The reaction Si(OH)(OtBu)3 → C12H27O4Si* + H* (by O-H scission, opening one of the surface's Si-O bonds; Si(OH)(OtBu)3 = tris(tert-butoxy)(hydroxy)silane) on OH-terminated amorphous SiO2 (4.1 OH nm⁻²) (1.45 nm² cell) was studied in r2SCAN+rVV10 (remark: this method missed its lab check on barriers; one patch of a glass that a learned potential made; the slab has a lower form), where its ΔE‡ (from the adsorbed state) equals 1.27 eV and its E_TS relative to the separated reactants equals -0.26 eV.